LAK run on B2 HfCo [Pm-3m] finished: Hf spin moment = 0.28 Bohr magnetons, Co spin moment = 1.64 Bohr magnetons
DFT (LDA) run on C15 HfCo2 [Fd-3m, cubic] finished: Hf spin moment = 0.00 Bohr magnetons, Co spin moment = 0.00 Bohr magnetons